We ran HSE06-D3(BJ)//r2SCAN+rVV10 on the reaction O-H* + Si2Cl6 → O-Si(SiCl3)Cl2* + HCl (first ligand exchange; SiCl3 = trichlorosilyl) on dried amorphous SiO2, with strained, exposed Si and 1.4 free OH per nm² (A_cell = 1.45 nm²) (remark: not checked against measurements; one patch of a glass that a learned potential made) and found that its net energy change from isolated reactants to isolated products is -0.92 eV and its pre-desorption reaction energy E_rxn (vs. separated reactants) is -0.64 eV.
When the Ta(111)/wz-Al0.86Sc0.14N(0001)/Ta(111) heterostructure under short-circuit conditions (8 cation planes thick, ordered alloy with zigzag chains of the rarer cation, bcc Ta strained to fit the film, abrupt single-domain model, at the interface that the polarization points away from) is calculated with r2SCAN+rVV10 (remark: not checked against measurements; an electrode reconstructed), the areal density of contacts between scandium in the film and tantalum in the electrode is 3.3 per nm², the shortest Sc(film)–Ta(electrode) distance is 2.99 angstrom and the ⟨d⟩ of Sc(film)–Ta(electrode) contacts is 3.19 angstrom.
When the dissociation of adsorbed Mo(NH2)I4 into adsorbed Mo(NH)I4 and H on Mo/N-terminated β-Mo2N(001) is calculated with rev-vdW-DF2 (remark: this method puts whole depositions too far uphill; close to its periodic image, so may depend on the cell's size; a pose with a barely broken bond is lower), the ΔrE for separately adsorbed species is 0.26 eV.
We ran PBEsol on gallium mononitride (GaN) in F-43m, cubic (under [111] uniaxial tensile stress) (remark: not checked against measurements) and found that its engineering strain corresponding to the ideal tensile strength is 13.8 %.
When Al- and F-doped o-Hf0.5Zr0.5O2 (Pca2₁), Al on 6.25% of cation sites and F on 3.12% of anion sites (zero external stress, one special quasi-random Hf15Zr15Al2O62F2 cell, domain-wall-free switching with interchange of the spacer and polar layers) is calculated with r2SCAN+rVV10 (remark: not checked against measurements), the end-point energy difference of the switching path (final minus initial) at fixed dopant arrangement is 26.7 meV per formula unit and the Ps = ΔP/2 along the c axis is 44.5 μC/cm2.
We ran PBEsol on the band of the bend of OH bonded to two Hf (the 2nd highest in wavenumber of 5 such; one mode per cell) at the reacting site before the step O-H* + RuCp2 → O-Ru(C5H5)* + CpH on hydroxylated m-HfO2(-111) with 2.3 terminal and 2.3 bridging OH groups per nm² (1.3 nm² per periodic cell) (remark: not checked against measurements; rough, from few k-points) and found that its in-plane infrared intensity Ix + Iy per cell is 140 km/mol.
We ran r2SCAN+rVV10//rev-vdW-DF2 on SiHF2 on Rh(100) (remark: the same calculation in rev-vdW-DF2 missed its lab check) and found that its formation energy relative to HF(g), SiH4(g) and H2(g) is -3.98 eV.
When a bilayer of ZrSSe (Se-Zr-S from the bottom) on PtSe2 in AbC CaB stacking (site order bottom to top, uppercase = anion, coherently strained layers) is calculated with optB86b-vdW (remark: not checked against measurements; sensitive to the choice of valence shells), the stacking energy relative to AbC AbC is 105.71 meV per unit cell and the vertical distance between the nearest atomic planes of adjacent layers is 3.638 angstrom.
When an O atom (bonded to 1 In and 3 Zn; 3.63 Å from the defect) at an O vacancy with one H 2.7 Å away (charge -1; as H on metal; the missing O was bonded to 3 In and 1 Zn; the metals nearest to the vacant site are In at 1.5 Å, In at 2.1 Å, Zn at 2.2 Å, In at 2.4 Å and In at 3.7 Å) in amorphous In-Zn mixed oxide with a molar In-to-Zn ratio of 2:1 is calculated with r2SCAN (remark: not checked against measurements; a learned potential made the glass; it may ionize in a larger cell; metals trap two of the electrons, and in HSE06 such forms are almost never as stable as charge +1; without the cell's charged background, about 0.2 eV higher per unit of positive charge; with the core hole its sign may differ), the initial-state ΔBE(O 1s) vs. the O mean in the defect-free film is 0.04 eV and the O 1s binding energy shift in the initial-state approximation, relative to the same atom without the defect is -0.02 eV.
We ran HSE06 ΔSCF on r2SCAN geometries on a gold atom occupying a zirconium lattice site (Au_Zr) in monoclinic zirconium(IV) oxide (charge +1, atom: Au with 6 O at 1.97 to 2.10 Å, part of the defect) (remark: such values missed their lab check, which had only other elements; the frozen core may make Au's shifts too large) and found that its Au 4f core-level shift with respect to Au_Zr in the -3 charge state is 5.41 eV.
When a Ga atom (bonded to 4 O at 1.84 Å) in amorphous Ga-Zn oxide (Ga:Zn = 5:1) (defect-free, quenched sample 5) is calculated with HSE06 on r2SCAN geometries (remark: such values missed their lab check; a learned potential made the glass), the gallium-71 quadrupolar coupling C_Q is -20.1 MHz.
We ran r2SCAN+rVV10 on a gain peak (mostly the antisymmetric C-H stretch of CH3 bonded to O) in the infrared difference spectrum (after less before, reacting groups only, field normal to the surface, 20 cm-1 line width) of the step Si-H* + Si(nPr)(OMe)3 → Si-Si(nPr)(OMe)2* + MeOH on H/Si(100)-(2×1) at 1 ML coverage (one H on each dimerized Si) (1.2 nm² per periodic cell) (remark: the product may have lower forms) and found that its harmonic normal-mode frequency is 3042 cm-1.
We ran RPBE//rev-vdW-DF2 on the reaction HCN* → CH* + N* on Si-terminated NbSi2(10-12) precovered with 3.9 Cl per nm² (1.53 nm² cell) (remark: not checked against measurements) and found that its ΔrE for separately adsorbed species is -0.86 eV.
When nickel diffusion via vacancies in Ti2CN in I4_1/amd, tetragonal (ordered-alloy cell, substitutional defect at Ti as a complex with a Ti monovacancy) is calculated with optB86b-vdW on r2SCAN geometries (remark: the same calculation in r2SCAN missed its lab check; diffusion in real samples may be far faster), the activation energy for diffusion including the vacancy formation energy relative to bulk titanium is 8.99 eV.
We ran rev-vdW-DF2//r2SCAN+rVV10 on EtSH adsorbed on Ge(111), with one H on each top Ge atom (molecular adsorbate, areal density 0.80 nm⁻²) (remark: not checked against measurements) and found that its E_ads (negative for stable adsorption) is -0.25 eV.
When an F atom (bonded to La of the surface; accepting 3 H bonds from O) of reacted XeF2 (split into Xe (with no bond to the surface) and 2 × F (on La)) on hydroxylated hexagonal La2O3(0001) surface at a coverage of 10.0 OH nm⁻² (adsorbed at an areal density of 0.83/nm²) is calculated with PBEsol ΔSCF on r2SCAN+rVV10 geometries (remark: not checked against measurements; one of several forms of this termination; the surface is metastable, as it has a lower form; other products may be lower; a little less sure, as it converged slowly), the F 1s BE shift (reference: F attached to Xe in XeF2 vapor) is -4.75 eV.
When the one-electron reduction of aqueous [NiCl(H2O)5]²⁺ to [NiCl(H2O)5]⁺ is calculated with r2SCAN-D4/SMD//B3LYP-D4 with 12 explicit outer waters (remark: the method's mean absolute error on like measurements is 0.30 V), the E° vs SHE is 1.89 V.
We ran DD-r2SCAN on a fluorine atom occupying an oxygen lattice site (F_O) in sinoite (disilicon dinitride oxide) (total magnetization (μB): 1 for q = 0, 0 for q = -1, metastable minimum for q = -1) (remark: one charge is never the lowest (negative U); such values missed their lab check) and found that its structural relaxation energy of the q = 0 state from the atomic positions of the q = -1 state is 1.48 eV, its Huang–Rhys factor in charge state 0, starting from the geometry of charge state -1 is 33, its effective mode energy in charge state 0, one-dimensional 0/-1 configuration coordinate is 40 meV, its structural relaxation energy of the q = -1 state from the atomic positions of the q = 0 state is 1.50 eV, its Huang–Rhys factor in charge state -1, starting from the geometry of charge state 0 is 32 and its effective mode energy in charge state -1, one-dimensional 0/-1 configuration coordinate is 41 meV.
We ran RPBE + harmonic transition-state theory on rescaled r2SCAN geometries and vibrations on S migration by the interstitial mechanism in IrO2 in P42/mnm (at rest S takes a site of O and pushes that atom out, in the fastest direction, along [001], under 1 bar each of H2S and H2, as if the solution stayed dilute and no compound formed) (remark: not checked against measurements) and found that its log₁₀ of the permeability Φ (atoms m⁻¹ s⁻¹) at 100 °C is -61.7, its log₁₀ of the permeability Φ (atoms m⁻¹ s⁻¹) at 400 °C is -25.5 and its log₁₀ of the permeability Φ (atoms m⁻¹ s⁻¹) at 800 °C is -8.5.
We ran r2SCAN with a full core hole on an O atom (neighbours Ga at 1.80 Å (which has 4 O), In at 2.13 Å (5 O), In at 2.20 Å (5 O); 2.74 Å from the defect) at an O vacancy (charge 0; the missing O was bonded to 2 In and 2 Ga; nearest metals Ga at 1.8 Å, In at 1.9 Å, Ga at 2.4 Å, In at 2.6 Å and Ga at 3.4 Å) in low-density amorphous structure of InGaZnO4 at 5.53 grams per cubic centimetre (remark: such values missed their lab check; a learned potential made the glass) and found that its O K-edge absorption onset shift relative to the same atom without the defect is 0.00 eV and its centre-of-gravity shift of the O K-edge absorption spectrum with respect to the same atom in the defect-free cell is -0.26 eV.
We ran ωB97M-V//r2SCAN+rVV10 on the reaction Zr* + F* + H2(g) → ZrH* + HF(g) at a top Zr atom (originally bonded to 6 F; already out on the surface, 6.4 Å from its lattice site) on fluorinated (-111) surface of monoclinic ZrO2 with 18.0 F atoms per nm² (reconstructed surface, 1.33 nm² cell) (remark: not checked against measurements; includes a rearrangement of the surface; the surface has many rebuilt forms, and lower ones may exist; the surface is metastable, as it has a lower form) and found that its ΔE_uptake of the ligand is 2.04 eV.
When W_Hf near the a-HfO2/a-SiO2 interface (0.3 Å from interface 2 in a-HfO2, coordinated by 7 O) is calculated with HISS (remark: one site in one model; shallow levels aren't counted; includes a wider rearrangement of the stack), the energetically favored charge state with the Fermi level at the top of the valence band of amorphous HfO2 is 2 e and the charge state of lowest formation energy at the conduction band minimum of amorphous HfO2 is -4 e.
When an O atom (bonded to 2 In and 3 Zn; 2.96 Å from the defect) at an O vacancy with one H 2.9 Å away (charge -1; as H on metal; the missing O was bonded to 1 In and 3 Zn; the metals nearest to the vacant site are Zn at 1.5 Å, Zn at 1.6 Å, Zn at 1.9 Å, In at 2.7 Å and In at 2.9 Å) in amorphous In-Zn mixed oxide with a molar In-to-Zn ratio of 1:2 is calculated with r2SCAN (remark: such values missed their lab check; a learned potential made the glass; metals trap two of the electrons, and in HSE06 such forms are almost never as stable as charge +1), the oxygen-17 quadrupolar coupling C_Q is -1.34 MHz and the η (EFG) is 0.85.
When a Zn atom (bonded to 4 O; 3.62 Å from the defect) at an O vacancy (charge +2; the missing O was bonded to 1 Ga and 3 Zn; nearest metals Zn at 2.0 Å, Zn at 2.5 Å, Zn at 2.8 Å, Zn at 2.8 Å and Ga at 3.0 Å) in non-crystalline In–Ga–Zn oxide with [In]:[Ga]:[Zn] = 1:3:6 is calculated with r2SCAN (remark: not checked against measurements; a learned potential made the glass; includes a lasting rearrangement of the glass; without the cell's charged background, about 0.2 eV higher per unit of positive charge; with the core hole its sign may differ), the initial-state ΔBE(Zn 1s) vs. the Zn mean in the defect-free film is 0.15 eV and the Zn 1s binding energy shift in the initial-state approximation, relative to the same atom without the defect is 0.09 eV.
When a Ga atom (bonded to 4 O; 3.12 Å from the defect) at interstitial H (charge -1; as H on metal; nearest metals Ga at 1.6 Å, Ga at 2.1 Å, In at 2.9 Å, Ga at 3.0 Å and Ga at 3.0 Å) in amorphous In-Ga mixed oxide with a molar In-to-Ga ratio of 1:5 is calculated with r2SCAN (remark: such values missed their lab check; a learned potential made the glass; usually not the lowest form at this charge), the gallium-71 quadrupolar coupling C_Q is 14.3 MHz and the η (EFG) is 0.37.
When a neutral vacancy on the niobium sublattice (V_Nb) in Nb4N3 in I4/mmm, tetragonal (lowest-energy Nb site, referenced to elemental Nb) is calculated with RPBE on rescaled r2SCAN geometries (remark: not checked against measurements), the energy of formation is 1.31 eV.
We ran r2SCAN+rVV10 on the reaction SiH4 → SiH3* + H* (dissociative adsorption) on clean Pt(111) (in-plane supercell area 1.07 nm²) (remark: not checked against measurements; its electronic state is in doubt; other bonds change too) and found that its overall reaction energy, from the separated reactants to the product is -3.01 eV.
We ran LAK on r2SCAN geometries on R3m InGaZnO4 with W substituted for 6.25% of the Zn atoms (7.7×10²⁰ cm⁻³) (Ga/Zn layer-ordered crystal, charge-neutral dopants repeated periodically, cell at the pristine-host r2SCAN lattice, dopant site 3m, spin-orbit omitted) (remark: not checked against measurements) and found that its total moment μ_tot per dopant is 2.04 μ_B, its local magnetic moment of W is 1.54 μ_B and its spin moment on the atoms adjacent to W is 0.12 μ_B.
When an O vacancy near the interface of amorphous SiO2 on β-Ga2O3(-201) (0.9 Å into the β-Ga2O3 from interface 2, total charge +1, reaction: H in the O vacancy → the vacancy + H on a nearby anion) is calculated with HSE06 + transition-state theory with a kT/h prefactor (remark: one path at one site in one model; the products have a lower arrangement; not checked against measurements), the base-10 logarithm of the reverse rate constant (s⁻¹) including zero-point energy at 125 °C is 8.7 and the base-10 logarithm of the reverse rate constant (s⁻¹) including zero-point energy at 400 °C is 10.7.
We ran PBEsol on r2SCAN geometries on a lanthanum atom occupying a molybdenum lattice site (La_Mo) in molybdenum mononitride (MoN) in Pnma, orthorhombic (chemical-potential range limited by precipitation of the pure elements or by vacancies forming spontaneously, without other compounds as competing phases) (remark: not checked against measurements; the perfect host can distort, which makes this less sure) and found that its La impurity formation energy in the Mo-rich limit, referenced to bulk La is 1.85 eV and its La impurity formation energy in the N-rich limit, referenced to bulk La is 0.78 eV.
When Ir on Sn's site in rutile SnO2 in P42/mnm (net spin 2 μB at charge +1 and 1 μB at charge 0) is calculated with r2SCAN (remark: such values missed their lab check), the structural relaxation energy of the q = +1 state from the atomic positions of the q = 0 state is 0.61 eV, the Huang–Rhys factor in charge state +1, starting from the geometry of charge state 0 is 11, the effective mode energy in charge state +1, one-dimensional +1/0 configuration coordinate is 47 meV, the structural relaxation energy of the q = 0 state from the atomic positions of the q = +1 state is 0.61 eV, the Huang–Rhys factor in charge state 0, starting from the geometry of charge state +1 is 11 and the effective mode energy in charge state 0, one-dimensional +1/0 configuration coordinate is 47 meV.
We ran ωB97X-D3(BJ) on the gas-phase formation of ZrBrF3 and HF from ZrF4 and HBr by protonolysis and found that its S(TS) − S(separated reactants) at 298 K and 1 bar on the singlet spin surface is -130.3 J/(mol K) and its ZPE correction to the singlet barrier height measured from the isolated reactants is 0.5 kJ/mol.